{"formula": "BeP", "sg": "C2/m", "xc": "r2SCAN meta-GGA", "mean Bader atomic volume of beryllium [Å³]": 2.2, "mean Bader atomic volume of phosphorus [Å³]": 27.6}
{"formula": "Ti2NiSb", "sg": "P21/m", "xc": "r2SCAN meta-GGA", "single-crystal elastic constant C46 [GPa]": 14.4}
{"formula": "Ni2Pt9In", "sg": "P4/mmm", "xc": "r2SCAN meta-GGA", "Vzz(Ni) [×10²¹ V/m²]": 1.75, "asymmetry parameter of the electric field gradient at Ni": 0.00, "unsigned quadrupole coupling constant (QCC) of Ni [MHz]": 6.87, "highest ν_NQR(Ni) [MHz]": 3.44, "Vzz(In) [×10²¹ V/m²]": 1.33, "asymmetry parameter of the electric field gradient at In": 0.00}
{"formula": "K3Sr2UO6", "sg": "C2/m", "xc": "r2SCAN+U", "3p-projected electron count per K site in the occupied bands": 6.0, "mean energy of the filled potassium 3p states measured from the valence band edge [eV]": -13.77, "6d-projected electron count per U site in the occupied bands": 1.7, "mean energy of the filled uranium 6d states measured from the valence band edge [eV]": -3.47, "5f-projected electron count per U site in the occupied bands": 2.6, "mean energy of the filled uranium 5f states measured from the valence band edge [eV]": -1.44}
{"formula": "Na3CeSn2S6", "sg": "C2/m", "xc": "r2SCAN meta-GGA", "Ce–S nearest-neighbor distance [Å]": 2.76, "Sn–S nearest-neighbor distance [Å]": 2.78, "Na–S nearest-neighbor distance [Å]": 2.91}
{"formula": "MgCuAg2", "sg": "I4/mmm", "xc": "r2SCAN meta-GGA", "bulk modulus [GPa]": 95}
{"formula": "NaGd(NH2)4", "sg": "C2/c", "xc": "r2SCAN meta-GGA", "enthalpy of formation [eV/atom]": -0.59}
{"formula": "Tl4Ca3Cl10", "sg": "I4/mmm", "xc": "r2SCAN+rVV10", "hull distance [meV atom⁻¹]": 57, "E_coh per atom [eV/atom]": 3.74, "volumetric mass density [g/cm^3]": 4.18, "DFT+SOC formation energy [eV/atom]": -1.973}
{"formula": "Y2Mg3Pd4", "sg": "P-3m1", "xc": "r2SCAN meta-GGA", "plasma energy ħω_p [eV]": 5.15, "square root of the mean-square Fermi velocity [×10⁵ m/s]": 6.36, "product of electrical resistivity ρ and carrier mean free path λ [×10⁻¹⁶ Ω m²]": 12.3, "lowest plasma frequency ωp [eV]": 4.83, "maximum plasma frequency [eV]": 5.31, "ρλ product along the best axis [×10⁻¹⁶ Ω m²]": 11.4}
{"formula": "RbInI2", "sg": "R-3m", "xc": "r2SCAN+rVV10", "In–I nearest-neighbor distance [Å]": 3.50, "Rb–I nearest-neighbor distance [Å]": 3.62}
{"formula": "Ba5Zn2", "sg": "C2/c", "xc": "r2SCAN meta-GGA", "number of electrons per f.u. not assigned to any atom": 0.17}
{"formula": "Ni4As", "sg": "I4/m", "xc": "r2SCAN meta-GGA", "mean Bader charge on nickel atoms [e]": 0.04, "mean Bader charge on arsenic atoms [e]": -0.18}